Computed values

compound	case	theory	remark	G(reactant complex) − G(separated reactants) at 25 °C [kJ mol⁻¹]	Gibbs free energy of the first transition state (Si-F bond formation) relative to the separated reactants at 25 °C [kJ mol⁻¹]	Gibbs free energy of the first intermediate (adduct) relative to the separated reactants at 25 °C [kJ mol⁻¹]	free energy of the Si–F bond-forming/H-transfer transition state TS2 at 25 °C relative to the reactants at infinite separation [kJ mol⁻¹]	ΔG(separated reactants → adduct Int2) at 25 °C [kJ mol⁻¹]	Gibbs energy of the third transition state relative to the separated reactants (Si-C breaks and 3 H transfers, 25 °C) [kJ/mol]
aqueous SiF3-CH2SiH3 + HF2⁻ reaction (Si-C bond broken, SiC or SiCO cluster model)	microsolvated by 3 extra waters, 1 mol/L etchant, associative route	ωB97M-V/SMD//B3LYP-D4	this method missed its lab check	25.5	29.2	0.1	24.8	18.0	102.5